compound	space group	method	result
VPt5	P4/mmm	PBEsol	mass per unit volume 19.40 g cm⁻³; avg. NN distance rNN 2.682 Å; a-axis lattice constant 2.721 Å; unit-cell edge length c 11.87 Å; mean bond length between the V site and its 12 nearest neighbours 2.670 Å
Co2NiAl3	P3m1	PBEsol	mass per unit volume 5.585 g cm⁻³; avg. NN distance rNN 2.472 Å; a-axis lattice constant 2.664 Å; unit-cell edge length c 12.46 Å; mean bond length between the Ni site and its 12 nearest neighbours 2.562 Å
Sr2Ni3Ag4	Fmmm	PBEsol	mass per unit volume 8.068 g cm⁻³; avg. NN distance rNN 2.734 Å; a-axis lattice constant 5.207 Å; b lattice parameter 9.165 Å; unit-cell edge length c 13.50 Å; mean bond length between the Ni site and its 8 nearest neighbours 2.647 Å
BaPbCoGe2	I4mm	r²SCAN	mass per unit volume 8.094 g cm⁻³; avg. NN distance rNN 2.666 Å; a-axis lattice constant 4.625 Å; unit-cell edge length c 10.53 Å; mean bond length between the Co site and its 5 nearest neighbours 2.475 Å